Computed values

Q: What does r2SCAN+rVV10 give for cubic ordered Cd₀.₁₂₅Zn₀.₈₇₅Se (F4̄3m, #216)?
A: The volume per atom is 23.1 Å³/atom.

Task: estimate the B3LYP result for triclinic barium bismuth tungsten oxide (Ba₇BiW₈O₃₂) (P1, #1).
Answer: volume per atom 17.5 Å³/atom

Q: What does r2SCAN give for rhombohedral scandium indium telluride (ScInTe₃) (R3m, #160)?
A: The volume per atom is 34.1 Å³/atom.

Task: estimate the r2SCAN result for WFe2 (P63/mmc).
Answer: volume per atom 12.9 Å³/atom